First-principles data

rock-salt PbSe (Fm-3m), interstitial Ar, with the pure elements as reservoirs by rev-vdW-DF2 with HSE06 band edges (remark: a lower state may be missing; not checked against measurements) => defect formation enthalpy with the Fermi energy at midgap 3.15 eV, favoured charge state with the Fermi energy at the middle of the band gap 0.00 e
Ga7AlAs8 (F-43m), Cu on Al's site, an ordered alloy, with the pure elements as reservoirs by r2SCAN with HSE06 band edges (remark: not checked against measurements) => defect formation enthalpy with the Fermi energy at midgap 2.01 eV, favoured charge state with the Fermi energy at the middle of the band gap -2 e
cubic CdTe, K(Cd), with the pure elements as reservoirs by r2SCAN+rVV10 with HSE06 band edges (remark: not checked against measurements) => defect formation enthalpy with the Fermi energy at midgap 0.32 eV, favoured charge state with the Fermi energy at the middle of the band gap -1 e
InAl3P4 (P-43m), Sb on P's site, an ordered alloy, with the pure elements as reservoirs by r2SCAN with HSE06 band edges (remark: not checked against measurements) => defect formation enthalpy with the Fermi energy at midgap 1.26 eV, favoured charge state with the Fermi energy at the middle of the band gap 0.00 e
monoclinic BiSbTe3 (P2/m, No. 10), Gd(Sb), an ordered alloy, with the pure elements as reservoirs by rev-vdW-DF2 with HSE06 band edges (remark: an unsure finite-size correction; the guest's 4f shell is frozen; not checked against measurements) => defect formation enthalpy with the Fermi energy at midgap -2.96 eV, favoured charge state with the Fermi energy at the middle of the band gap 0.00 e
rhombohedral LaAlO3 (R-3c, No. 167), Ag(Al), with the pure elements as reservoirs by HSE06 hybrid DFT (remark: not checked against measurements) => defect formation enthalpy with the Fermi energy at midgap 10.32 eV, favoured charge state with the Fermi energy at the middle of the band gap -1 e, defect formation energy ΔH_D,q (q = +2, E_F = E_V) 8.56 eV, defect formation energy ΔH_D,q (q = +1, E_F = E_V) 9.55 eV, defect formation energy ΔH_D,q (q = 0, E_F = E_V) 10.76 eV, defect formation energy ΔH_D,q (q = -1, E_F = E_V) 13.06 eV
zircon (ZrSiO4), B(O), with the pure elements as reservoirs by r2SCAN with HSE06 band edges (remark: not checked against measurements) => defect formation enthalpy with the Fermi energy at midgap 7.37 eV, favoured charge state with the Fermi energy at the middle of the band gap 3 e
tetragonal MgZnSe2 (P-4m2, No. 115), Cu(i), an ordered alloy, with the pure elements as reservoirs by HSE06 hybrid DFT (remark: a lower state may be missing; not checked against measurements) => defect formation enthalpy with the Fermi energy at midgap 0.71 eV, favoured charge state with the Fermi energy at the middle of the band gap 1 e, defect formation energy ΔH_D,q (q = +1, E_F = E_V) -0.76 eV
InAl3As4 (P-43m), Ir on Al's site, an ordered alloy, with the pure elements as reservoirs by r2SCAN with HSE06 band edges (remark: not checked against measurements) => defect formation enthalpy with the Fermi energy at midgap 2.91 eV, favoured charge state with the Fermi energy at the middle of the band gap 0.00 e
tetragonal GaAlSb2 (P-4m2, No. 115), Zn(Al), an ordered alloy, with the pure elements as reservoirs by rev-vdW-DF2 with HSE06 band edges (remark: not checked against measurements) => defect formation enthalpy with the Fermi energy at midgap 0.31 eV, favoured charge state with the Fermi energy at the middle of the band gap -1 e
cubic Al4Sb3As (P-43m, No. 215), Ru(i), an ordered alloy, with the pure elements as reservoirs by r2SCAN+rVV10 with HSE06 band edges (remark: a lower state may be missing; not checked against measurements) => defect formation enthalpy with the Fermi energy at midgap 1.82 eV, favoured charge state with the Fermi energy at the middle of the band gap 1 e
cubic MgZn7Se8 (F-43m, No. 216), Mo(i), an ordered alloy, with the pure elements as reservoirs by rev-vdW-DF2 with HSE06 band edges (remark: a lower state may be missing; not checked against measurements) => defect formation enthalpy with the Fermi energy at midgap 4.00 eV, favoured charge state with the Fermi energy at the middle of the band gap 2 e
triclinic Ge4SeS3 (P-1, No. 2), Y(Ge), an ordered alloy, on the 2i site with 3 S neighbours at a mean 2.44 Å, with the pure elements as reservoirs by HSE06 hybrid DFT (remark: a hybrid suits this metal reservoir poorly; not checked against measurements) => defect formation enthalpy with the Fermi energy at midgap -3.91 eV, favoured charge state with the Fermi energy at the middle of the band gap 1 e, defect formation energy ΔH_D,q (q = +1, E_F = E_V) -4.73 eV
cubic Mg3CdTe4 (P-43m, No. 215), Cu(Cd), an ordered alloy, with the pure elements as reservoirs by HSE06 hybrid DFT (remark: not checked against measurements) => defect formation enthalpy with the Fermi energy at midgap 1.07 eV, favoured charge state with the Fermi energy at the middle of the band gap -1 e, defect formation energy ΔH_D,q (q = +1, E_F = E_V) 1.75 eV, defect formation energy ΔH_D,q (q = 0, E_F = E_V) 1.76 eV, defect formation energy ΔH_D,q (q = -1, E_F = E_V) 2.44 eV
stibnite Sb2S3 (Pnma), interstitial Ti, with the pure elements as reservoirs by rev-vdW-DF2 with HSE06 band edges (remark: a lower state may be missing; not checked against measurements) => defect formation enthalpy with the Fermi energy at midgap -1.59 eV, favoured charge state with the Fermi energy at the middle of the band gap 4 e
cubic Sc2O3, Li(Sc), on the 8a site with 6 O neighbours at a mean 2.12 Å, with the pure elements as reservoirs by r2SCAN with HSE06 band edges (remark: not checked against measurements) => defect formation enthalpy with the Fermi energy at midgap 5.68 eV, favoured charge state with the Fermi energy at the middle of the band gap -2 e
wurtzite InN, Nb(In), with the pure elements as reservoirs by r2SCAN with HSE06 band edges (remark: an unsure finite-size correction; not checked against measurements) => defect formation enthalpy with the Fermi energy at midgap -4.58 eV, favoured charge state with the Fermi energy at the middle of the band gap 2 e
orthorhombic PbZrO3, Na(Pb), on the 4h site with 8 O neighbours at a mean 2.73 Å, with the pure elements as reservoirs by rev-vdW-DF2 with HSE06 band edges (remark: not checked against measurements) => defect formation enthalpy with the Fermi energy at midgap -1.11 eV, favoured charge state with the Fermi energy at the middle of the band gap -1 e
B-Nb2O5 (C2/c), Na on Nb's site, with the pure elements as reservoirs by rev-vdW-DF2 with HSE06 band edges (remark: not checked against measurements) => defect formation enthalpy with the Fermi energy at midgap 8.50 eV, favoured charge state with the Fermi energy at the middle of the band gap -4 e
ceria (CeO2) (Fm-3m, No. 225), B(O), with the pure elements as reservoirs by rev-vdW-DF2 with HSE06 band edges (remark: an unsure finite-size correction; not checked against measurements) => defect formation enthalpy with the Fermi energy at midgap -0.03 eV, favoured charge state with the Fermi energy at the middle of the band gap 5 e
monoclinic YAl3N4 (Cm, No. 8), Se(N), an ordered alloy, on the 2a site with 4 Al neighbours at a mean 2.02 Å, with the pure elements as reservoirs by HSE06 hybrid DFT (remark: not checked against measurements) => defect formation enthalpy with the Fermi energy at midgap -0.78 eV, favoured charge state with the Fermi energy at the middle of the band gap 1 e, defect formation energy ΔH_D,q (q = +1, E_F = E_V) -2.65 eV
zinc blende ZnSe (F-43m, No. 216), Ir(Zn), with the pure elements as reservoirs by HSE06 hybrid DFT (remark: a hybrid suits this metal reservoir poorly; not checked against measurements) => defect formation enthalpy with the Fermi energy at midgap 3.33 eV, favoured charge state with the Fermi energy at the middle of the band gap 0.00 e, defect formation energy ΔH_D,q (q = +2, E_F = E_V) 2.48 eV, defect formation energy ΔH_D,q (q = +1, E_F = E_V) 2.67 eV, defect formation energy ΔH_D,q (q = 0, E_F = E_V) 3.33 eV, defect formation energy ΔH_D,q (q = -1, E_F = E_V) 5.44 eV
2H-MoTe2 (P63/mmc), interstitial O, with the pure elements as reservoirs by HSE06 hybrid DFT (remark: a lower state may be missing; not checked against measurements) => defect formation enthalpy with the Fermi energy at midgap -0.18 eV, favoured charge state with the Fermi energy at the middle of the band gap 0.00 e, defect formation energy ΔH_D,q (q = 0, E_F = E_V) -0.18 eV, defect formation energy ΔH_D,q (q = -1, E_F = E_V) 0.96 eV
monoclinic Al7BN8 (Cm, No. 8), Ba(B), an ordered alloy, with the pure elements as reservoirs by HSE06 hybrid DFT (remark: not converged with the cell's size; not checked against measurements) => defect formation enthalpy with the Fermi energy at midgap 1.84 eV, favoured charge state with the Fermi energy at the middle of the band gap -1 e, defect formation energy ΔH_D,q (q = 0, E_F = E_V) 3.56 eV, defect formation energy ΔH_D,q (q = -1, E_F = E_V) 4.37 eV